First-principles data

Within DFT-LDA, a sheet of gallium selenide GaSe is found to have an electron affinity χ of 3.90 eV. Ga3InAs2P2 (space group Pm) (2 + 2 superlattice) was studied in GGA-PBEsol, where its cell volume per atom equals 22.6 Å³/atom. Within r²SCAN+rVV10, MoNbCSi (space group P3m1) is found to have a DOS within ~0.4 eV of E_F of 0.584 states/eV per atom. SnIn3PdCuAu2 (space group Pmm2) (1 + 1 superlattice) was studied in r²SCAN+SOC, where its DOS within ~0.4 eV of E_F equals 0.337 states/eV per atom.